## Mg2Sn2GeO8 [C2]
GW (G0W0 from r²SCAN) results
theoretical energy band gap: 5.0 eV